At the r2SCAN level, a neutral Ba vacancy (site 2 of 2) in Ba3NbCr2O9 (space group P-3m1) (30-atom cell) shows a net spin moment of the cell of 0.538 μB and a largest spin moment on one atom of 2.437 μB.

At the HSE06 level, a Lu atom occupying a Hf lattice site in Ba3Hf2O7 (space group I4/mmm, tetragonal) (1/4 substitution) (remark: doubtful) shows a net spin moment of the cell of 1 μB.

According to r2SCAN+D4, a neutral Mg-site vacancy (site 2 of 2) in MgS (space group Pmmn, orthorhombic) (72-atom host supercell) has a net spin moment of the cell of 2 μB and a largest spin moment on one atom of 0.356 μB.

At the r2SCAN level, a vanadium atom occupying a Ti lattice site in Rb2Cu2TiS4 (space group P42/mcm, tetragonal) (1/4 substitution) shows a net spin moment of the cell of 1 μB and a largest spin moment on one atom of 0.957 μB.

According to r2SCAN, a neutral O-site vacancy (site 1 of 2) in KNaWO2F4 (space group P4/nmm, tetragonal) (36-atom host supercell) has a net spin moment of the cell of 2 μB and a largest spin moment on one atom of 0.421 μB.

According to r2SCAN, a Pt atom occupying a Zn lattice site (site 1 of 3) in 6H-ZnS (space group P63mc, hexagonal) (4.17% Pt doping) (remark: doubtful: the moment doesn't fit the electron count, so bands are partly filled on this k-mesh) has a net spin moment of the cell of 1.778 μB and a largest spin moment on one atom of 0.762 μB.

According to PBEsol+U, a neutral Cu interstitial in HfZrO4 (space group I41md, tetragonal) (24-atom host supercell) has a net spin moment of the cell of 0.970 μB and a largest spin moment on one atom of 0.179 μB.

At the AM05 level, a P atom occupying an O lattice site (next to 2 Ca and 3 In) in CaIn2O4 (space group Cmcm, orthorhombic) (1/16 substitution) shows a net spin moment of the cell of 1 μB and a largest spin moment on one atom of 0.416 μB.

According to PBEsol+SOC, a P atom occupying a S lattice site in RaSrS2 (space group R-3m, rhombohedral) (1/14 substitution) has a net spin moment of the cell of 0.988 μB, a largest spin moment on one atom of 0.292 μB and a largest orbital moment on one atom, in size of 0.003 μB.

At the r2SCAN level, neutral Te on the Sn site in Tl2MnSnTe4 (space group I-42m, tetragonal) (32-atom host supercell) (remark: not the ground state) shows a net spin moment of the cell of 20 μB and a largest spin moment on one atom of 4.523 μB.

At the r2SCAN level, Mg2Ag4Ga2OF13 (space group P1) (close pair) shows a net spin moment of the cell of 2 μB and a largest spin moment on one atom of 0.537 μB.

According to PBEsol, a neutral Li-site vacancy in LiGaMn2O6 (space group R3, rhombohedral) (40-atom host supercell) has a net spin moment of the cell of 23 μB and a largest spin moment on one atom of 2.525 μB.